Relaxed structures from a DFT study of cleavage through a sheet of S on N sites in the (10-10) plane of TaN (P-6m2); WC-type structure, 2.95 S per nm² or 1 per 4 primitive cells of the plane, neutral cell, cut between atomic planes 1.70 Å apart, with N outermost on one side and Ta on the other

They can include metastable forms, forms that only their symmetry keeps from distorting, and reference structures, such as a clean host or a free molecule. Many lattices were held, and may come from another functional. Learned potentials proposed many of the starting structures, and made any amorphous part.

A slab (19 N, 1 S and 20 Ta atoms), relaxed in r2SCAN with the first 8 atoms held:
40
Lattice="0 -5.8717 0 5.7692 -2.9358 0 0 0 23.5" pbc="T T F"
Ta 0 -4.405 11.335
Ta 2.885 -4.405 11.335
Ta 0 -1.469 11.335
Ta 2.885 -1.469 11.335
N 1.442 -5.873 12.183
N 4.327 -5.873 12.183
N 1.442 -2.937 12.183
N 4.327 -2.937 12.183
S 0 -0.001 4.892
N 2.916 -5.873 6.036
N 0 -2.937 6.003
N 2.854 -2.937 6.036
Ta 4.314 -7.311 6.402
Ta 1.456 -4.375 6.402
Ta 4.314 -4.434 6.402
Ta 1.456 -1.498 6.402
Ta 0 -0.001 8.749
Ta 2.889 -5.873 8.777
Ta 0 -2.937 8.763
Ta 2.881 -2.937 8.777
N 4.334 -7.345 9.647
N 1.435 -4.409 9.647
N 4.334 -4.4 9.647
N 1.435 -1.464 9.647
Ta 2.884 -5.873 13.892
Ta 0 -2.937 13.891
Ta 2.885 -2.937 13.892
Ta 0 -0.001 13.891
N 4.328 -7.341 14.728
N 1.442 -4.405 14.728
N 4.328 -4.405 14.728
N 1.442 -1.469 14.728
Ta 0 -4.405 16.488
Ta 2.885 -4.405 16.487
Ta 0 -1.469 16.488
Ta 2.885 -1.469 16.487
N 1.442 -5.873 17.087
N 4.327 -5.873 17.087
N 1.442 -2.937 17.087
N 4.328 -2.937 17.087

A slab (19 N, 1 S and 20 Ta atoms), relaxed in r2SCAN with the first 8 atoms held:
40
Lattice="0 -5.8717 0 5.7692 -2.9358 0 0 0 23.5" pbc="T T F"
Ta 0.002 -4.405 11.335
Ta 2.886 -4.405 11.335
Ta 0.002 -1.469 11.335
Ta 2.886 -1.469 11.335
N 1.444 -5.873 12.183
N 4.328 -5.873 12.183
N 1.444 -2.937 12.183
N 4.328 -2.937 12.183
N 2.886 -5.873 5.948
N 0.002 -2.937 5.948
N 2.886 -2.937 5.949
N 0.002 -0.001 5.949
Ta 4.328 -7.341 6.432
Ta 1.444 -4.405 6.431
Ta 4.328 -4.405 6.432
Ta 1.444 -1.469 6.431
Ta 2.886 -5.873 8.78
Ta 0.001 -2.937 8.78
Ta 2.886 -2.937 8.779
Ta 0.001 -0.001 8.779
N 4.328 -7.341 9.653
N 1.444 -4.405 9.653
N 4.328 -4.405 9.653
N 1.444 -1.469 9.653
Ta 2.889 -5.873 13.881
Ta 5.768 -5.873 13.881
Ta 2.889 -2.937 13.893
Ta 5.768 -2.937 13.893
N 1.444 -4.405 14.709
N 1.444 -1.469 14.709
N 4.328 -7.353 14.751
N 4.328 -4.393 14.751
Ta 2.853 -7.286 16.453
Ta 2.853 -4.46 16.453
Ta 0.035 -4.35 16.453
Ta 0.035 -1.524 16.453
N 1.47 -5.873 17.047
N 1.417 -2.937 17.047
N 4.328 -5.873 17.057
S 4.328 -2.937 17.829

A periodic cell of the crystal with a sheet of the guest (19 N, 1 S and 20 Ta atoms), relaxed in r2SCAN with its height free:
40
Lattice="0 -5.8717 0 5.7692 -2.9358 0 0 -1.4679 12.8525" pbc="T T T"
Ta 2.896 -4.404 0.862
Ta 5.758 -4.404 0.862
Ta 2.838 -7.34 0.96
Ta 0.047 -4.404 0.96
N 1.442 -5.872 1.746
N 1.442 -2.936 1.746
N 4.327 -5.872 1.753
N 4.327 -2.936 1.753
Ta 5.768 -8.813 3.455
Ta 2.886 -5.867 3.455
Ta 5.768 -5.867 3.455
Ta 2.886 -2.941 3.455
N 4.327 -7.34 4.302
N 1.442 -4.404 4.3
N 4.327 -4.403 4.3
N 1.442 -1.468 4.3
Ta 2.884 -7.341 5.996
Ta 0 -4.406 5.996
Ta 2.884 -4.402 5.997
Ta 0.001 -1.466 5.997
N 4.327 -8.807 6.85
N 1.439 -5.871 6.846
N 4.327 -5.872 6.842
N 1.446 -2.936 6.846
Ta 5.765 -8.808 8.548
Ta 2.886 -5.872 8.528
Ta 5.767 -5.872 8.528
Ta 2.889 -2.936 8.548
N 1.442 -7.339 9.382
N 4.327 -7.325 9.393
N 1.442 -4.404 9.382
N 4.327 -4.418 9.393
Ta 2.843 -7.28 11.083
Ta 2.843 -4.464 11.083
Ta 0.042 -4.344 11.083
Ta 0.042 -1.528 11.083
S 4.327 -8.807 12.016
N 1.449 -5.872 12.002
N 4.327 -5.872 11.961
N 1.435 -2.936 12.002
